We ran r²SCAN+rVV10 on a (010)-oriented surface of orthorhombic RbCu2TaTe4 (Ama2) and found that its surface energy is 0.21 J/m².